Formula	Symmetry	Case	Functional	Result	experiment
Pb2RuNbO6	P4/mmm	on the lattice of Ba2RuNbO6	DFT (PBE)	density of electronic states g(E) within roughly 0.2 eV on either side of the Fermi level 0.286 states/eV per atom; maximum local spin moment 0.844 Bohr magnetons	-
W2SeTe3	P3m1	-	HSE06 hybrid DFT	computed Eg^dir 1.352 eV	-
h-scandium nitride	-	-	GW (G0W0 from PBE)	computed Eg^dir 2.231 eV	ScN (rock-salt, Fm-3m): smallest direct gap = 2.1 eV
Li2NiInF7	Imma	-	r2SCAN meta-GGA	net magnetic moment μ 0.00 μB per atom	-
In7PAs6	R3	+1.5% biaxial strain in the (11-20) plane	HSE06 hybrid DFT	computed bandgap 0.38 eV	-
ordered Sn0.125Ge0.875Se	Cm	-	DFT-LDA	volume per atom 22.3 Å3/atom	-
Cu3Sn2Sb2	Cm	-	DFT (PBEsol)	formation enthalpy 0.02 eV atom⁻¹	-
RbCaInP2	P-4m2	-1.2% biaxial strain in the (001) plane	PBEsol+D3(BJ)	E_strained − E_unstrained 2.296 meV per atom; avg. in-plane stress (+ = tension) -0.893 GPa	-
TaSSe	P-6m2	-	HSE06 hybrid DFT	computed bandgap 0.00 eV	TaSSe (phase not stated): band gap = 0 eV (a metal, no gap)
SrCd2As2	P-3m1	-	DFT (PBEsol)	volume per atom 25.1 Å3/atom	-
ordered Mg0.5Zn0.5Te	P3m1	-1% biaxial strain in the (0001) plane	HSE06 hybrid DFT	computed bandgap 2.14 eV	-
ordered GeS0.5Se0.25Te0.25	I-4m2	-	r2SCAN meta-GGA	computed bandgap 0.00 eV	-